1. pristine iridium (111) substrate, N atom (bonded to N and O) of intact adsorbed N2O, surface coverage 0.98 nm⁻²: RPBE ΔSCF on r2SCAN+rVV10 geometries (remark: not checked against measurements; at best metastable, as a reacted form is lower) core-level N 1s binding-energy shift (relative to N bonded to N and O in gaseous N2O, after adding the adsorbate-free surface's work function) -7.59 eV
2. InP (F-43m) at 6.25% Ge occupancy of the In site (1.2×10²¹ Ge atoms per cm³), periodic dopant array, charge state q = 0, cell fixed to the undoped r2SCAN+rVV10 lattice, no SOC: HSE06 on r2SCAN geometries (remark: not checked against measurements; its carriers are neither clearly free nor bound) shift of the valence band edge on doping (aligned at the host's cores) -0.058 eV, spectral weight kept by the valence band edge 98 %, share of the valence band edge on Ge 0.7 %, spin splitting of the valence band edge (minority minus majority) 0.020 eV
3. gas-phase dissociative ionization e⁻ + tBuSH → tBu⁺ + SH + 2 e⁻, parent molecule: tert-butanethiol: r2SCAN-D4//ωB97X-D3(BJ) (remark: not checked against measurements) thermochemical threshold energy at 0 K 9.52 eV
4. amorphous phase of In-Ga-Zn-O with 1:3:6 cation stoichiometry, O atom (bonded to 2 Ga and 1 Zn; 3.30 Å from the defect) at interstitial H (charge +1; as a hydroxyl; nearest metals Ga at 2.4 Å, Zn at 2.4 Å, Zn at 2.6 Å, Ga at 3.2 Å and Zn at 3.4 Å): r²SCAN (remark: such values missed their lab check; a learned potential made the glass) quadrupole coupling C_Q of ¹⁷O 5.38 MHz, field-gradient asymmetry η 0.32
5. amorphous oxide of In and Ga in the atomic ratio 1:5, O atom (bonded to 4 Ga; 2.69 Å from the defect) at interstitial H (charge +1; as a hydroxyl; nearest metals In at 2.4 Å, Ga at 2.5 Å, In at 2.6 Å, Ga at 3.0 Å and Ga at 3.4 Å): HSE06 on r2SCAN geometries (remark: such values missed their lab check; a learned potential made the glass) quadrupole coupling C_Q of ¹⁷O -3.42 MHz
6. Si (Fd-3m) doped with 1.85 at.% substitutional C (9.2×10²⁰ cm⁻³), neutral dopants in a periodic supercell, undoped r2SCAN lattice parameters, without SOC: r²SCAN (remark: the same calculation in HSE06 missed its lab check; other states lie between the host-like edges) calculated change in the band gap on doping (between the host-like band edges) -0.015 eV
7. an O vacancy with added F near the interface of amorphous Al2O3 on amorphous InGaZnO4, 2.5 Å into the amorphous InGaZnO4 from interface 2: HISS (remark: one site in one model; not checked against measurements) binding energy (positive if bound) relative to a free F atom (Fermi level at the CBM of amorphous InGaZnO4) 4.18 eV
8. the gas-phase dissociation RuH2F → RuH2 + F: r2SCAN-D4//ωB97X-D3(BJ) (remark: not checked against measurements; a species has a lower, rearranged form) bond dissociation energy at 0 K 4.35 eV
9. ZrCo$_{3}$B$_{2}$ (R$\bar{3}$m, #166), structure optimized with r2SCAN: PBEsol + Boltzmann transport with a constant mean free path (remark: the same calculation in r2SCAN missed its lab check; so anisotropic that a polycrystal's value can lie far from the mean) apparent carrier density from the size of the mean Hall coefficient at 295 K 3.34 ×10²² cm⁻³, Hall mobility at 295 K per nm of mean free path 1.07 cm²/(V s)
10. isolated system of one neutral titanium atom and one neutral hafnium atom, lowest state found, E(AB) − E(A) − E(B): scalar-relativistic MP2 (remark: not checked against measurements; lacks spin-orbit coupling, which matters here; less sure, as one determinant describes the pair poorly; far from CCSD(T), as second order isn't enough) interaction energy (1.8 Å apart) -1.706 eV
11. H2O adsorbed on AlN(0001), with OH on three in four of the top Al atoms and H2O on the rest, adsorbed without dissociation, 1.00/nm²: RPBE-D3//r2SCAN+rVV10 (remark: not checked against measurements; the slab has an unscreened polarization field; the surface is metastable, as it has a lower form) adsorption energy (negative if bound) -0.65 eV
12. amorphous Al$_{2}$O$_{3}$ with 7.2 OH/nm², inhibitor layer of tris(dimethylamino)(methyl)silane (bound by SiMe(NMe2)3 + H* → SiC5H15N2* + C2H7N), A = 1.11 nm² per cell: optB88-vdW//r2SCAN+rVV10 (remark: r2SCAN+rVV10 missed its lab check on layers' densities and losses; one patch of a glass that a learned potential made; the slab has a lower form) reaction energy per added molecule (from 0 to 0.9 per nm²) -1.62 eV
13. gaseous GaF(OH)2, name: fluorodihydroxogallium: ωB97X-D3(BJ) Hirshfeld charge on the Ga atom 0.73 e, Hirshfeld charge on the F atom -0.32 e, Hirshfeld charge on each hydroxo ligand -0.21 e
14. amorphous phase of In-Ga-Zn-O with 2:2:1 cation stoichiometry, Ga atom (bonded to 6 O at 1.87 to 2.05 Å), non-defective cell, melt-quench realization 5: r2SCAN with semicore states (remark: such values missed their lab check; a learned potential made the glass) quadrupole coupling C_Q of ⁷¹Ga -19.0 MHz
15. clean AlAs(110), band of the As-H stretch of AsH bonded to Al and C (one mode per cell) at the reacting site after the step AsH2C(CH3)3(g) → AsHC(CH3)3* + H* (at two bonded surface atoms (bare Al and bare As)), in-plane cell area of 1.4 nm²: r2SCAN+rVV10 (remark: the product may have lower forms) harmonic wavenumber 2162 cm-1, anharmonic wavenumber (Morse estimate) 2081 cm-1, harmonic wavenumber with D in place of H 1539 cm-1
16. a-Si$_{3}$N$_{4}$ with 4.3 NH$_{2}$/nm² and 4.3 NH/nm², reaction N-[C3H7Cl2Si]* + Ru(EtCp)2 → N-Ru(EtCp)* + [C3H7Cl2Si]EtCp (Ru(EtCp)2 = bis(ethylcyclopentadienyl)ruthenium) at a full inhibitor layer of trichloro(propyl)silane (bound by Si(nPr)Cl3 + H* → SiC3H7Cl2* + HCl; 2.6 per nm²), less one molecule per cell,, 1.16 nm² periodic slab, gas held at 10 Pa: transition-state theory on rev-vdW-DF2//r2SCAN+rVV10 (remark: not checked against measurements; a spectator ligand has slipped on or left its metal; from a constrained structure, not a true saddle; its edge-sharing tetrahedra may be unusually reactive; one patch of a glass that a learned potential made; the slab has a lower form; with estimated vibrations) log10 of the rate constant of the reaction from the adsorbed state in s⁻¹ (250 °C) -21.9
17. a-SiOC (9 at.% C, H-free, Si$_{42}$C$_{10}$O$_{64}$ supercell), reaction Si-C + H2O → Si-OH + H-C of one molecule with one Si-C bond, attack at Si with 2 O and 2 C nearest neighbors, breaking a typical 1.89 Å bond to C, which has 4 Si neighbors and bond angles of 84°, 103° and 112° with that bond: r2SCAN+rVV10 (remark: barely checked against measurements; the glass is a bond-switching model; probably about 0.2 eV too low, to judge by coupled cluster on molecules) transition-state energy (relative to the free gas and the empty glass) 2.41 eV, activation barrier (from the molecule's lowest state beside the bond) 2.41 eV
18. gaseous OsO⁺, sextet, cation of: osmium monoxide: ωB97X-D3(BJ) (remark: a ground state's spin is unsure) Hirshfeld charge on the Os atom 1.11 e, Hirshfeld charge on the O atom -0.11 e, Hirshfeld spin population on the Os atom 4.10, Hirshfeld spin population on the O atom 0.90
19. α-AlF3(01-12) at its fivefold site, reaction AlI* + 2 F* → Al vacancy + AlF2I(g) at a top Al atom (originally bonded to 5 F), 1.92 nm² cell: HSE06-D3(BJ)//r2SCAN+rVV10 (remark: not checked against measurements; a state may be metastable) desorption energy of the etch product 4.50 eV
20. theta-CuGa$_{2}$ (P4/mmm, #123), grain-boundary-free, perfectly rough surfaces (p = 0), orientationally averaged: RPBE + a Boltzmann size-effect model (remark: not checked against measurements; its bulk resistivity comes from a calculation that missed its lab check) thin-film resistivity at 295 K (5 nm thick) 18.5 μΩ cm, thin-film resistivity at 295 K (10 nm thick) 13.9 μΩ cm, thin-film resistivity at 295 K (20 nm thick) 11.4 μΩ cm, thin-film resistivity at 295 K (50 nm thick) 9.90 μΩ cm
21. amorphous phase of In-Ga-Zn-O with 4:1:1 cation stoichiometry, Ga atom (neighbours O at 1.83, 1.84, 1.84 and 1.89 Å; nearest metal Zn at 2.98 Å; 2.34 Å from the defect) at interstitial H (charge 0; as H on metal; nearest metals Zn at 1.8 Å, Zn at 2.3 Å, Zn at 2.3 Å, Ga at 2.3 Å and Ga at 2.5 Å): HSE06 on r2SCAN geometries (remark: a learned potential made the glass; the structure isn't a minimum in HSE06; this method's Ga and In couplings were 30 to 70% too small in two measured radicals; the isotropic part lacks core polarization; this form is never the stable one in HSE06) isotropic ⁶⁹Ga hyperfine coupling -50.5 MHz, principal ⁶⁹Ga hyperfine value (smallest in size) -48.3 MHz, principal ⁶⁹Ga hyperfine value (middle in size) -51.0 MHz, principal ⁶⁹Ga hyperfine value (largest in size) -52.2 MHz
22. Ta(NtBu)(NEt2)3 adsorbed on bare Cu2O(111), coverage 0.81 per nm², intact: r2SCAN+rVV10 (remark: the surface is metastable, as it has a lower form) deformation energy of the surface 0.74 eV, deformation energy of the adsorbate 1.79 eV, interaction energy of the deformed adsorbate and surface -5.34 eV, nonlocal dispersion term of the adsorption energy -1.41 eV
23. diamond cubic elemental silicon, Fe$_\text{Si}$, charge +1, spin 3/2, about Cs symmetry, nucleus: Si with 3 Si at 2.33 to 2.37 Å and 1 Fe at 2.36 Å, 2.36 Å from the atom with the most spin: PBEsol on HSE06 geometries (remark: not fully relaxed; another electronic state than HSE06's; may be spin-contaminated; not a gapped ground state in this method; sensitive to the k-mesh) net spin on the atom (in its Voronoi cell) 0.101 electrons
24. pristine GaN (10$\bar{1}$0) facet, C atom (in C4H12NSi; bonded to 3 H and N; one of 2 alike) of reacted SiMe3(NMe2) (split into C4H12NSi (on Ga and N) and CH3 (on Ga)), surface coverage 1.01 nm⁻²: r2SCAN on r2SCAN+rVV10 geometries (remark: other products may be lower) Bader charge of C (ground state) 0.30 e, Bader charge of C (with the core hole, counting its charge) -0.82 e, adsorbate's gain of Bader electrons with the core hole (which overstates the charge transfer) 0.18
25. gas-phase dissociative ionization e⁻ + InH3(NMe3) → InH3 + NMe3⁺ + 2 e⁻: r2SCAN-D4//ωB97X-D3(BJ) (remark: not checked against measurements) thermochemical threshold energy at 0 K 8.40 eV
26. amorphous SiO$_{2}$ with an OH coverage of 4.1 nm⁻², etch step (*O)3Si(OH) + HF(g) + NH3(g) → (*O)2SiF(OH) + *OH + NH3(g) (HF breaking the Si-O back bond, with NH3 as the proton's relay), initial first coordination shell of one Si: four O neighbors at 1.60, 1.63, 1.64, 1.64 Å, in-plane cell area 1.45 nm²: rev-vdW-DF2//r2SCAN+rVV10 (remark: r2SCAN+rVV10 missed its lab check on barriers; a higher saddle may lie on the way; one patch of a glass that a learned potential made; one site of one small amorphous model; the saddle covers only a later part of the step; the surface is metastable, as it has a lower form) activation barrier (from the adsorbed state) 0.89 eV, transition-state energy (relative to the separated reactants) -0.92 eV
27. hydroxylated monoclinic HfO2(-111), with 2.3 terminal OH and 2.3 bridging OH per nm², surface Hf atom (bonded to 6 O, and to O of the adsorbate; 1.6 Å below the adsorbate-free surface's top heavy atom; one of 2 alike) beside intact adsorbed Si(OEt)4, coverage 0.76 per nm²: HSE06 ΔSCF on r2SCAN+rVV10 geometries (remark: its lab check passed, but had no case like this; its calibration, in a metal, may not carry over; less sure for a transition metal in a compound) core-level Hf 4f7/2 binding energy (from the vacuum level of the adsorbate-free surface, calibrated to one measured line) 21.32 eV
28. wz-Al$_{0.67}$Sc$_{0.33}$N with a cation-site B concentration of 16.7%, zero pressure, one Al$_{24}$Sc$_{16}$B$_{8}$N$_{48}$ SQS, single-domain state: r2SCAN+rVV10 (remark: not checked against measurements) piezoelectric constant e33 2.50 C/m², piezoelectric constant e31 -0.65 C/m², piezoelectric constant e15 -0.18 C/m², piezoelectric constant e31,f of a clamped film -2.18 C/m²
29. pristine cobalt (0001) substrate, surface Co atom (bonded to H and 9 Co, and to Si of the adsorbate; 0.1 Å above the adsorbate-free surface's top heavy atom; one of 6 alike) beside reacted trisilylamine (split into H8NSi3 (on Co) and H (on Co)), surface coverage 1.19 nm⁻²: r2SCAN on r2SCAN+rVV10 geometries (remark: other products may be lower) Bader charge of Co (ground state) -0.11 e, Bader charge of Co (with the core hole, counting its charge) -0.16 e, local spin moment of Co (ground state) 1.44 μB, local spin moment of Co (with the core hole) 0.33 μB, range of the initial-state Co 2p3/2 shifts over the like atoms (highest less lowest) 0.06 eV
30. gaseous MgCl(OH)⁻, doublet, anion of: chloro(hydroxo)magnesium: ωB97X-D3(BJ) zero-point energy 0.358 eV
31. amorphous InGaZnO4 (cooled at 3 K/ps), In atom (bonded to 5 O at 2.05 to 2.26 Å), defect-free, quenched sample 3: LAK on r2SCAN geometries (remark: such values missed their lab check, which had only other elements; a learned potential made the glass) quadrupole coupling C_Q of ¹¹⁵In 149 MHz
32. amorphous Ga$_{2}$O$_{3}$, O atom (neighbours Ga at 1.86 Å (which has 5 O), Ga at 1.88 Å (4 O), Ga at 1.90 Å (5 O)), defect-free, quenched sample 4, rearranged to a lower-energy structure, broadened by 1 eV, energy axis aligned to the experimental ZnO peak: LAK with a full core hole on r2SCAN geometries (remark: such values missed their lab check; a learned potential made the glass) onset of the O K-edge absorption (where the cross-section reaches 0.25 Mb) 532.99 eV, centroid of the O K-edge absorption (over 528 to 548 eV) 539.15 eV, peak energy of the O K-edge absorption (1st of 2 peaks) 537.0 eV, peak energy of the O K-edge absorption (2nd of 2 peaks) 541.7 eV